At the PBE0-D3(BJ)//ωB97X-D3(BJ) level, the gas-phase dissociation SeMe(tBu) → SeMe + tBu (remark: not checked against measurements) shows a bond strength (BDE, 0 K) of 2.35 eV.

At the ωB97M-V//ωB97X-D3(BJ) level, the gas-phase dissociation YCl2(NMe2) → YCl(NMe2) + Cl (remark: not checked against measurements) shows a bond strength (BDE, 0 K) of 5.48 eV.

At the PBE0-D3(BJ)//ωB97X-D3(BJ) level, the gas-phase dissociation Mg(EtCp)(OH) → Mg(EtCp) + OH (remark: not checked against measurements) shows a bond strength (BDE, 0 K) of 4.44 eV.

According to PBE0-D3(BJ)//ωB97X-D3(BJ), the gas-phase dissociation Cr(C2H4)(CO)5 → Cr(CO)5 + C2H4 (remark: not checked against measurements) has a bond strength (BDE, 0 K) of 1.17 eV.

At the CCSD(T)//ωB97X-D3(BJ) level, Ni(CO)<sub>2</sub>(N<sub>2</sub>)(g) dissociating to Ni(CO)<sub>2</sub>(g) and N<sub>2</sub>(g) (remark: not checked against measurements; some of this molecule's thresholds have a large triples correction) shows a bond strength (BDE, 0 K) of 0.69 eV.

According to r²SCAN-D4//ωB97X-D3(BJ), the gas-phase dissociation LaCl3(py) → LaCl3 + pyridine (py: pyridine) (remark: not checked against measurements) has a bond strength (BDE, 0 K) of 1.34 eV.

At the r²SCAN-D4//ωB97X-D3(BJ) level, the gas-phase dissociation BMe3(PMe3) → BMe2(PMe3) + CH3 (remark: not checked against measurements) shows a bond strength (BDE, 0 K) of 3.23 eV.

According to ωB97M-V//ωB97X-D3(BJ), the gas-phase dissociation Pt(vtms)(CO)2 → Pt(CO)2 + SiMe3(vinyl) (vtms: vinyltrimethylsilane) (remark: not checked against measurements) has a bond strength (BDE, 0 K) of 1.30 eV.